Computed values

At the DFT (PBEsol) level, HfNbO6Pb2 (Fm-3m) shows a formation energy of -2.28 eV per atom.
At the PET-OMAD-S (machine-learned potential) level, a 2D form of Bi2GeSe2Te2 (remark: doubtful: it includes the strain energy of another functional's geometry) shows a formation energy of -0.22 eV per atom.